Simulation summary

Crystal	Symmetry	System	Method	Remark	Result
As2Se3	No. 164	-	r2SCAN + SOC	The undoped crystal's own electrons and holes change the coefficient by 10 μV/K or more up to 10¹⁸ per cm³ at 600 K and up to 10¹⁹ at 900 K, and the second set's often at heavier doping and lower temperature too. Those values, of which some even have their sign reversed, hang on the gap, and on giving electrons and holes the same relaxation time. r2SCAN usually makes a gap too narrow. HSE06 gives these bands a gap of 0.83 eV	intrinsic Seebeck coefficient at 300 K -470 μV K⁻¹
IrNb3(PO4)6	No. 146	Mössbauer signal from 193Ir nuclei	r2SCAN	-	iridium quadrupole splitting Δ -0.03 mm/s; iridium electric field gradient (Vzz) -0.22 ×10²¹ V/m²; η of the EFG at Ir 0.00
cubic SiC2N4(111) on rhombohedral Al2O3(0001)	-	-	r2SCAN+rVV10	-	work of separation 1.07 J m⁻²
Ca5Si2N6	No. 12	-	r2SCAN	-	conduction-band polaron mass 2.8 m0